AcAu2Br8 in #97 | r2SCAN+rVV10 | formation energy from the elements -0.9 eV per atom
La2Pd3Al4Si in #115 | r2SCAN meta-GGA | formation energy from the elements -0.8 eV per atom
Sc2MgCu2 in #127 | r2SCAN meta-GGA | formation energy from the elements -0.2 eV per atom
Na2USe3 in #12 | r2SCAN+rVV10 | formation energy from the elements -1.5 eV per atom